Calculated properties

With HSE06, we obtain for the (010) facet of ordered In0.2Ga0.4Al0.4P [Cm] (7.8 Å thick film) an ionization energy of 6.00 eV.
With LDA, we obtain for the (010) facet of NaSnF2Br [P21/m] (8.1 Å thick film) an ionization energy of 5.89 eV.
Calculations on the (10-10) surface of Al3AsSb2 [P63mc] (3.7 Å film) with MGGAC yield an ionization energy of 5.78 eV.
Calculations on the (11-20) facet of KO3Br [R3m] (11.9 Å thick film) with r2SCAN yield an ionization energy of 6.81 eV.
With PBEsol, we obtain for the (100) facet of ordered Sc0.2In0.8N [I4/m] (14.6 Å thick film) an ionization energy of 4.39 eV.
With TM, we obtain for a sheet of Cu2SnBr6 [R-3] (4L) an ionization energy of 5.77 eV.
Calculations on the (010) facet of Cu2ZnSiSSe3 [Cm] (3.8 Å thick film) with r2SCAN yield an ionization energy of 5.68 eV.
Calculations on a sheet of MgAl2Se4 [R-3m] (2 layers) with HSE03+SOC yield an ionization energy of 5.22 eV.
With r2SCAN, we obtain for Hg substituting for Tl in a sheet of CaTlI3 (1 in 6) (remark: doubtful) an ionization energy of 5.47 eV.
With r2SCAN, we obtain for the (110) surface of PbBrI [Pnma] (10.0 Å film) an ionization energy of 6.30 eV.
With LDA, we obtain for the (100) facet of Rb2AgBiCl6 [I4/m] (11.0 Å thick film) an ionization energy of 6.02 eV.
With r2SCAN, we obtain for the (100) facet of Cs2PbCl2Br2 [I4/mmm] (8.4 Å thick film) an ionization energy of 5.53 eV.
Calculations on the (110) facet of SrGeF6 [Fm-3m] (14.9 Å thick film) with r2SCAN-L yield an ionization energy of 7.81 eV.
Calculations on a sheet of MoO2Cl2 [Cc] (2 layers) with TASK yield an ionization energy of 8.60 eV.
Calculations on a sheet of HfSnPtS6 [P312] (1-layer slab) with optB88-vdW yield an ionization energy of 6.60 eV.
With HSE06, we obtain for the (110) facet of AgIn2SbTe2 [Cmc21] (13.7 Å thick film) an ionization energy of 4.83 eV.
With HISS, we obtain for the (11-20) facet of SrPtPoO6 [P312] (8.1 Å thick film) an ionization energy of 7.22 eV.
With PBEsol, we obtain for a (11-20) film of ordered Ba0.8Ca0.2Te (approx. thickness: 10 Å, orientation: {110} (parent cubic basis), substitution: Sr for outermost Ba) an ionization energy of 4.37 eV.
Calculations on the (001) facet of tetragonal Na3SbS4 (10.8 Å thick film) with TM yield an ionization energy of 6.25 eV.
Calculations on the (010) facet of ScSbTe3 [Pnma] (6.3 Å thick film) with r2SCAN yield an ionization energy of 5.29 eV.
With r2SCAN+D4, we obtain for the (100) surface of AgIBr2 [C2/m] (14.7 Å film) an ionization energy of 5.87 eV.
Calculations on the (11-20) surface of Cd4Se3Te [R3m] (4.4 Å film) with r2SCAN yield an ionization energy of 5.88 eV.
With HSE12s, we obtain for the (11-20) surface of MoZnInF6 [P312] (11.0 Å film) an ionization energy of 6.33 eV.
With HSEsol, we obtain for the (010) surface of BaV2O6 [P21/c] (10.6 Å film) an ionization energy of 7.50 eV.